First-principles data

| Crystal | Space group | System | Theory | Remark | Highest-frequency Γ mode without LO–TO splitting [cm⁻¹] |
|---|---|---|---|---|---|
| cubic RuCuTi2 | Fm-3m | - | DFT-PBEsol | without LO-TO splitting | 257 |
| rhombohedral Sr2CuZn | R3m | - | DFT-r2SCAN | without LO-TO splitting | 168 |
| RbAu | Fm-3m | on the lattice of CsAu | DFT-PBEsol | without LO-TO splitting | 53 |
| orthorhombic W3Ru | Immm | fixed V3Ru cell | SevenNet-l3i5 (machine-learned potential) | without LO-TO splitting | 282 |